DFT results

reaction Si(CH3)(N(CH3)2)* → SiN(CH3)2* + CH3* on Mo(110)
functional: RPBE//rev-vdW-DF2
reaction barrier measured from the adsorbed reactant: 0.82 eV